Computed values

When trigonal Sn₃Ti₂S₅Se₅ [P3m1] (-1.5% biaxial strain in the (0001) plane) is calculated with PBE+D3(BJ), the lattice constant a is 3.589 Å, the cell length c is 29.52 Å, the density is 5.076 g/cc, the nearest-neighbor distance averaged over all atoms is 2.563 Å, the minimum distance from S to its nearest neighbors is 2.431 Å and the longest S bond length in the first coordination shell is 2.567 Å.
When tetragonal AgAuLa₂Sb₄ [P4̄m2] is calculated with GGA-PBEsol, the lattice constant a is 4.395 Å, the cell length c is 10.51 Å, the density is 8.751 g/cc and the nearest-neighbor distance averaged over all atoms is 3.005 Å.
We ran LDA on cubic rubidium lead fluoride [Pm3̄m] (at 2 GPa) and found that its lattice constant a is 4.635 Å, its density is 5.831 g/cc, its nearest-neighbor distance averaged over all atoms is 2.509 Å and its ⟨d⟩ from the F site to its 2 NNs is 2.317 Å.
When body-centered cubic lithium metal is calculated with GGA-PBE, the lattice constant a is 3.439 Å, the density is 0.567 g/cc and the nearest-neighbor distance averaged over all atoms is 2.978 Å. When Li (Im-3m) is measured, a = 3.51 Å and the density is 0.53 g/cm³ (bcc, 298 K).